Calculated properties

Within linear response in PBEsol, with spin-orbit coupling, the osmium antimonide OsSb₃ in Im3̄ is found to have a λep including spin-orbit effects of 0.99.